With rev-vdW-DF2, we obtain for a 3-atom Ru cluster on Si(100)-(2×1), with one OH and one H on each dimer, and every OH on the same side of the row (lowest form found, including any reaction with the surface) (remark: the same calculation in r2SCAN+rVV10 missed its lab check; may include a change of the surface itself; an atom lies within the surface; the lowest form lies wholly beneath the top layer; it reacts with the surface, and a lower structure may well be missing) an island binding energy per atom with respect to well-separated adatoms (> 0 if bound) of 0.35 eV, an excess energy per atom relative to the bulk metal of 0.64 eV and a per-atom atomisation energy of the adsorbed cluster into gas-phase atoms, leaving the clean slab of 6.52 eV.